We ran vdW-DF on potassium tin arsenide (KSnAs) [P3m1, No. 156] and found that its hole mass (harmonic mean over directions) is 0.356 m_e.
When nickel niobium oxide (NiNb₂O₆) [C2/m, No. 12] is calculated with HSE, the density is 5.184 g/cm³, the mean distance to the nearest neighbour is 1.858 Å, the lattice constant a is 9.780 Å, the lattice constant b is 3.725 Å, the lattice constant c is 6.590 Å and the β of the conventional cell is 114.7 °.
We ran r²SCAN+rVV10 on FePtNi10 [C2/m] and found that its energy of formation is -0.1 eV/atom.
When Hf3Zn [P4/mmm] is calculated with r²SCAN, the resistivity times mean free path, ρλ (in the basal plane) is 9.665 10⁻¹⁶ Ω m² and the resistivity times mean free path, ρλ (along c) is 21.66 10⁻¹⁶ Ω m².
When Cd₅SSeTe₃ [R3m, No. 160] (uniaxial strain ε = -0.8% along [0001]) is calculated with GGA-PBEsol, the energy relative to the unstrained cell is 0.342 meV/atom and the uniaxial stress, positive in tension is -0.441 GPa.
We ran DD-PBE0 on Ag₃Fr₂I₂Br₃ [C2/m, No. 12] and found that its calculated band gap is 4.2 eV.
When In7NAs6 [R3m] is calculated with HSE, the calculated band gap is 0.0 eV.
We ran HSE on the Ti-Ag-Zn compound Ti₄AgZn [P4/mmm, No. 123] (remark: doubtful: it includes the strain energy of another functional's geometry) and found that its energy of formation is -0.1 eV/atom.